formula & system & functional & remark & electric quadrupole coupling constant C_Q of the O-17 nucleus [MHz] \\
\hline
a-InGaZnO$_{4}$ model prepared by cooling at 270 K/ps & O atom (bonded to 2 In, 1 Ga and 1 Zn; to 1 In, 1 Ga and 1 Zn without the defect; 3.88 Å from the defect) at an O vacancy (charge +2; the missing O was bonded to 2 In and 2 Zn; nearest metals Zn at 1.6 Å, Zn at 1.9 Å, In at 2.5 Å, In at 2.6 Å and Ga at 3.0 Å) & LAK on r²SCAN geometries & such values missed their lab check; a learned potential made the glass; includes a lasting rearrangement of the glass; the sign means little, as η is near 1 & 2.87 \\